First-principles data

aqueous-phase scission of the indium–arsenic bond in In(OH)2(H2O)-AsH2 (a molecular model for InAs) by HF (4 further explicit waters, etchant at 1 mol/L, a path on which the metal first binds the new group) was studied in ωB97M-V/SMD//B3LYP-D4 (remark: this method missed its lab check; the metal has fewer neighbors than in many solids, so may react far more easily than its film; the metal may hold too few waters; ωB97M-V's barriers on metals are below measured ones), where its Gibbs free energy barrier at 25 °C (largest rise from the reactants or any preceding minimum, including off-path minima) equals 100.5 kJ mol⁻¹ and its log10(k_Eyring/s⁻¹) per bond at 25 °C with 1 mol/L etchant equals -4.8. Within r2SCAN-D4/SMD//B3LYP-D4, the aqueous oxidation of the Si-Si bond of SiH-Si at a corner of a ten-atom cage cut from silicon and capped with H, as on a (111) face (a cluster model of silicon) by H2O2 with F⁻ (3 further explicit waters, etchant at 1 mol/L, its parts already together, multistep oxidation) (remark: this method missed its lab check) is found to have a maximum Gibbs energy rise from the reactants or any minimum to a later transition state at 25 °C of 73.1 kJ mol⁻¹ and a log10 k (Eyring, per bond, k in s⁻¹, 25 °C, 1 M preassociated etchant) of 0.0. Within PBE0-D3(BJ)/SMD//B3LYP-D4, the combined attack of HF and H3O⁺ on a GeH(SiH3)(OH)-SiH3 cluster representing SiGe with Ge–Si bond rupture in aqueous medium (3 further explicit waters, etchant at 1 mol/L, its parts already together, direct path with no adduct) (remark: this method missed its lab check; ωB97M-V's barriers for Ge and SiGe are far above those from measured etch rates) is found to have a maximum Gibbs energy rise from the reactants or any minimum to a later transition state at 25 °C of 153.8 kJ mol⁻¹ and a log10 k (Eyring, per bond, k in s⁻¹, 25 °C, 1 M preassociated etchant) of -14.1. OH⁻-mediated Ge–Si bond scission in the SiGe model cluster GeH2(SiH3)-SiH3 in water (4 further explicit waters, etchant at 1 mol/L, direct path with no adduct) was studied in ωB97M-V/SMD//B3LYP-D4 (remark: this method missed its lab check; ωB97M-V's barriers for Ge and SiGe are far above those from measured etch rates), where its maximum Gibbs energy rise from the reactants or any minimum to a later transition state at 25 °C equals 120.0 kJ mol⁻¹, its log10(k_Eyring/s⁻¹) per bond at 25 °C with 1 mol/L etchant equals -8.2 and its common logarithm of the per-bond second-order rate constant k2 in L mol⁻¹ s⁻¹ (Eyring theory, 25 °C, infinite dilution) equals -8.2. Within PBE0-D3(BJ)/SMD//B3LYP-D4, the aqueous-phase reaction SiF3-Si(SiH3)(GeH3)2 + HF2⁻ (Si–Si cleavage, SiGe cluster model) (3 further explicit waters, etchant at 1 mol/L, associative path) (remark: this method missed its lab check; a lower path may exist) is found to have a maximum Gibbs energy rise from the reactants or any minimum to a later transition state at 25 °C of 40.0 kJ mol⁻¹ and a log10(k_Eyring/s⁻¹) per bond at 25 °C with 1 mol/L etchant of 5.8. the aqueous oxidation of the Si-H bond of Si-H at a corner of a ten-atom cage cut from silicon and capped with H, as on a (111) face (a cluster model of silicon) by H2O2 with NH3 (3 further explicit waters, etchant at 1 mol/L, its parts already together, multistep oxidation) was studied in PBE0-D3(BJ)/SMD//B3LYP-D4 (remark: this method missed its lab check), where its maximum Gibbs energy rise from the reactants or any minimum to a later transition state at 25 °C equals 100.1 kJ mol⁻¹ and its log10 k (Eyring, per bond, k in s⁻¹, 25 °C, 1 M preassociated etchant) equals -4.7. Within ωB97M-V/C-PCM//B3LYP-D4, the aqueous cleavage of the Ge-O bond of Ge(GeH3)(OH)2-OGeH3 (a cluster model of germanium's native oxide) by HF with H3O⁺ (3 further explicit waters, etchant at 1 mol/L, its parts already together, associative path) (remark: this method missed its lab check) is found to have a maximum Gibbs energy rise from the reactants or any minimum to a later transition state at 25 °C of 27.5 kJ mol⁻¹ and a log10 k (Eyring, per bond, k in s⁻¹, 25 °C, 1 M preassociated etchant) of 8.0. Within LC-ωPBE-D3(BJ)/SMD//B3LYP-D4, the aqueous cleavage of the Hf-O bond of Hf(OH)3-OY(OH)2(H2O) (a cluster model of doped or mixed HfO2) by HCl (3 further explicit waters, etchant at 1 mol/L, its parts already together, a path on which the metal first binds the new group) (remark: this method missed its lab check; the metal has fewer neighbors than in many solids, so may react far more easily than its film; the metal may hold too few waters; ωB97M-V's barriers on metals are below measured ones; forms with a further bridge, which can be much lower, were left out) is found to have a maximum Gibbs energy rise from the reactants or any minimum to a later transition state at 25 °C of 63.7 kJ mol⁻¹ and a log10 k (Eyring, per bond, k in s⁻¹, 25 °C, 1 M preassociated etchant) of 1.6. Within PBE0-D3(BJ)/SMD//B3LYP-D4, OH⁻-mediated Al–N bond scission in the AlN model cluster Al(OH)2(H2O)-NH2 in water (3 further explicit waters, etchant at 1 mol/L, hydrolysis) (remark: this method missed its lab check; the metal has fewer neighbors than in many solids, so may react far more easily than its film; the metal may hold too few waters; ωB97M-V's barriers on metals are below measured ones) is found to have a maximum Gibbs energy rise from the reactants or any minimum to a later transition state at 25 °C of 3.4 kJ mol⁻¹ and a log10(k_Eyring/s⁻¹) per bond at 25 °C with 1 mol/L etchant of 12.2. HF2⁻-mediated Si–O bond scission in the SiO2 model cluster SiF3-OSi(OH)3 in water (6 further explicit waters, etchant at 1 mol/L, an alternative to the lowest path found, associative path) was studied in LC-ωPBE-D3(BJ)/SMD//B3LYP-D4 (remark: this method missed its lab check; rough, as a constrained structure stands in for a saddle), where its maximum Gibbs energy rise from the reactants or any minimum to a later transition state at 25 °C equals 39.0 kJ mol⁻¹. Within PBE0-D3(BJ)/SMD//B3LYP-D4, the aqueous cleavage of the Si-N bond of Si(OPO(OH)2)(OH)2-NHSiH3 (a cluster model of nitride in phosphoric acid) by water (helped by NH3) (3 further explicit waters, etchant at 1 mol/L, an alternative to the lowest path found, associative path) (remark: this method missed its lab check; ωB97M-V's Si-N barriers are far below those from measured etch rates) is found to have a maximum Gibbs energy rise from the reactants or any minimum to a later transition state at 25 °C of 62.7 kJ mol⁻¹. the wet-etch step in which liquid water breaks the Si-H bond of the silicon model cluster Si(SiH3)3-H (6 further explicit waters, in pure water, direct path with no adduct) was studied in r2SCAN-D4/SMD//B3LYP-D4 (remark: this method missed its lab check), where its maximum Gibbs energy rise from the reactants or any minimum to a later transition state at 25 °C equals 127.9 kJ mol⁻¹ and its log10(k_Eyring/s⁻¹) per bond at 25 °C in pure water equals -9.6. aqueous-phase scission of the molybdenum–oxygen bond in MoO2(OH)-OMoO2OH (a molecular model for MoO3) by HF (4 further explicit waters, etchant at 1 mol/L, a path on which the metal first binds the new group) was studied in LC-ωPBE-D3(BJ)/SMD//B3LYP-D4 (remark: this method missed its lab check; the metal has fewer neighbors than in many solids, so may react far more easily than its film; the metal may hold too few waters; ωB97M-V's barriers on metals are below measured ones; forms with a further bridge, which can be much lower, were left out), where its maximum Gibbs energy rise from the reactants or any minimum to a later transition state at 25 °C equals 54.4 kJ mol⁻¹ and its log10(k_Eyring/s⁻¹) per bond at 25 °C with 1 mol/L etchant equals 3.3. Si-N bond breaking in silicon nitride (modeled by the cluster Si(OH)2F-NHSiH3) by an aqueous etchant of HF plus HCl (3 further explicit waters, etchant at 1 mol/L, its parts already together, associative path) was studied in LC-ωPBE-D3(BJ)/SMD//B3LYP-D4 (remark: this method missed its lab check; ωB97M-V's Si-N barriers are far below those from measured etch rates), where its maximum Gibbs energy rise from the reactants or any minimum to a later transition state at 25 °C equals 34.1 kJ mol⁻¹ and its log10 k (Eyring, per bond, k in s⁻¹, 25 °C, 1 M preassociated etchant) equals 6.8. the H2O2-induced oxidation in water of the Ge–Si linkage in a GeH(GeH3)(SiH3)–SiH3 cluster representing SiGe (3 further explicit waters, etchant at 1 mol/L, a second alternative to the lowest path found, one-step oxidation) was studied in ωB97M-V/SMD//B3LYP-D4 (remark: this method missed its lab check; ωB97M-V's barriers for Ge and SiGe are far above those from measured etch rates), where its maximum Gibbs energy rise from the reactants or any minimum to a later transition state at 25 °C equals 138.7 kJ mol⁻¹. Within r2SCAN-D4/SMD//B3LYP-D4, the aqueous oxidation of the Si-Si bond of SiH(OSiH3)2-SiH3 (a cluster model of silicon's native oxide) by peracetic acid with HF (3 further explicit waters, etchant at 1 mol/L, its parts already together, multistep oxidation) (remark: this method missed its lab check) is found to have a maximum Gibbs energy rise from the reactants or any minimum to a later transition state at 25 °C of 60.3 kJ mol⁻¹ and a log10 k (Eyring, per bond, k in s⁻¹, 25 °C, 1 M preassociated etchant) of 2.2. the reaction of the F⁻ anion with Zr(OH)3–OZr(OH)3 (model compound for ZrO2) that cleaves the Zr–O linkage in water (3 further explicit waters, etchant at 1 mol/L, a path on which the metal first binds the new group) was studied in r2SCAN-D4/SMD//B3LYP-D4 (remark: this method missed its lab check; the metal has fewer neighbors than in many solids, so may react far more easily than its film; the metal may hold too few waters; ωB97M-V's barriers on metals are below measured ones; forms with a further bridge, which can be much lower, were left out), where its maximum Gibbs energy rise from the reactants or any minimum to a later transition state at 25 °C equals 46.4 kJ mol⁻¹ and its log10(k_Eyring/s⁻¹) per bond at 25 °C with 1 mol/L etchant equals 4.7. Within r2SCAN-D4/SMD//B3LYP-D4, the aqueous cleavage of the Ga-O bond of Ga(OH)2(H2O)-OIn(OH)2(H2O) (a cluster model of an oxide of In, Ga, Zn or Sn, such as IGZO or ITO) by HF2⁻ (3 further explicit waters, etchant at 1 mol/L, a path on which the metal first binds the new group) (remark: this method missed its lab check; rough, as its top isn't a saddle; the metal has fewer neighbors than in many solids, so may react far more easily than its film; the metal may hold too few waters; ωB97M-V's barriers on metals are below measured ones; forms with a further bridge, which can be much lower, were left out) is found to have a maximum Gibbs energy rise from the reactants or any minimum to a later transition state at 25 °C of 39.4 kJ mol⁻¹ and a log10(k_Eyring/s⁻¹) per bond at 25 °C with 1 mol/L etchant of 5.9. the aqueous oxidation of the Si-Ge bond of Si(GeH3)(OH)F-GeH3 (a cluster model of SiGe) by HO2⁻ (3 further explicit waters, etchant at 1 mol/L, multistep oxidation) was studied in ωB97M-V/SMD//B3LYP-D4 (remark: this method missed its lab check; ωB97M-V's barriers for Ge and SiGe are far above those from measured etch rates), where its maximum Gibbs energy rise from the reactants or any minimum to a later transition state at 25 °C equals 45.9 kJ mol⁻¹ and its log10(k_Eyring/s⁻¹) per bond at 25 °C with 1 mol/L etchant equals 4.7. the aqueous cleavage of the Si-Si bond of Si(OH)3-SiH2CH3 (a cluster model of carbon-doped silicon) by HF2⁻ (3 further explicit waters, etchant at 1 mol/L, associative path) was studied in ωB97M-V/C-PCM//B3LYP-D4 (remark: this method missed its lab check), where its maximum Gibbs energy rise from the reactants or any minimum to a later transition state at 25 °C equals 83.9 kJ mol⁻¹ and its log10(k_Eyring/s⁻¹) per bond at 25 °C with 1 mol/L etchant equals -1.9. the aqueous cleavage of the Si-O bond of Si(OH)3-OH by water (helped by H2PO4⁻) (3 further explicit waters, etchant at 1 mol/L, associative path) was studied in LC-ωPBE-D3(BJ)/SMD//B3LYP-D4 (remark: this method missed its lab check), where its maximum Gibbs energy rise from the reactants or any minimum to a later transition state at 25 °C equals 57.9 kJ mol⁻¹ and its log10(k_Eyring/s⁻¹) per bond at 25 °C with 1 mol/L etchant equals 2.7. Si nitride Si-N bond cleavage by HF2⁻ (SiF3-NHSiH3 cluster, aqueous phase) (4 further explicit waters, etchant at 1 mol/L, associative path) was studied in ωB97M-V/SMD//B3LYP-D4 (remark: this method missed its lab check; ωB97M-V's Si-N barriers are far below those from measured etch rates), where its maximum Gibbs energy rise from the reactants or any minimum to a later transition state at 25 °C equals 27.2 kJ mol⁻¹ and its log10(k_Eyring/s⁻¹) per bond at 25 °C with 1 mol/L etchant equals 8.0. Within DLPNO-CCSD(T)/CBS//B3LYP-D4 plus ωB97M-V/SMD solvation, the aqueous oxidation of the Si-Sb bond of SiH2(OH)-SbH2 (a cluster model of antimony-doped silicon) by HO2⁻ (3 further explicit waters, etchant at 1 mol/L, multistep oxidation) (remark: this method missed its lab check) is found to have a Gibbs free energy barrier at 25 °C (largest rise from the reactants or any preceding minimum, including off-path minima) of 43.1 kJ mol⁻¹ and a log10(k_Eyring/s⁻¹) per bond at 25 °C with 1 mol/L etchant of 5.2. Within LC-ωPBE-D3(BJ)/SMD//B3LYP-D4, the aqueous cleavage of the Si-O bond of SiH2(SiH3)-OH (a cluster model of silicon) by OH⁻ (3 further explicit waters, etchant at 1 mol/L, associative path) (remark: this method missed its lab check) is found to have a maximum Gibbs energy rise from the reactants or any minimum to a later transition state at 25 °C of 51.7 kJ mol⁻¹ and a log10(k_Eyring/s⁻¹) per bond at 25 °C with 1 mol/L etchant of 3.7.